When a neutral S-on-W antisite in Ta2WMoS8 in P3m1 (48-atom cell, from the pure elements) is calculated with r²SCAN+D3(BJ), the E$_{f}$ is 6.39 eV.

We ran r²SCAN+SOC on a neutral germanium vacancy (V$_\text{Ge}$) (next to 2 Hf, 3 Pd and 4 Sc) in Sc$_{2}$HfPd$_{3}$Ge$_{3}$ in No. 38 (vs. pure elements, 36 atoms/cell) (remark: doubtful: it includes the strain energy of another functional's geometry) and found that its E$_{f}$ is 3.02 eV.

We ran DFT (PBEsol) on a neutral Mn vacancy in MnAu5Cu in P4/mmm (28-atom cell, from the pure elements) and found that its E$_{f}$ is 0.41 eV.

When a neutral indium self-interstitial (In$_\text{i}$) in Y$_{3}$Pt$_{2}$AgIn$_{3}$ in No. 157 (vs. pure elements, 27 atoms/cell) is calculated with PET-OMAD-S (machine-learned potential), the E$_{f}$ is 2.57 eV.

We ran r²SCAN+D3(BJ)-ATM on a neutral phosphorus vacancy (V$_\text{P}$) (site 4 of 4) in InAl$_{2}$P$_{3}$ in No. 146 (vs. pure elements, 48 atoms/cell) and found that its E$_{f}$ is 4.30 eV.

We ran optPBE-vdW on a neutral calcium vacancy (V$_\text{Ca}$) in CaAuAs in No. 157 (vs. pure elements, 27 atoms/cell) (remark: doubtful: it includes the strain energy of another functional's geometry) and found that its E$_{f}$ is 3.16 eV.

When a neutral selenium vacancy (V$_\text{Se}$) (site 1 of 3) in SnGe$_{4}$Se$_{3}$Te$_{2}$ in No. 8 (vs. pure elements, 30 atoms/cell) is calculated with OFR2 (remark: doubtful: it includes the strain energy of another functional's geometry), the E$_{f}$ is 2.26 eV.

We ran DFT (LDA) on a neutral rubidium vacancy (V$_\text{Rb}$) in RbKPtTe$_{2}$ in No. 44 (vs. pure elements, 40 atoms/cell) (remark: doubtful: it includes the strain energy of another functional's geometry) and found that its E$_{f}$ is 2.80 eV.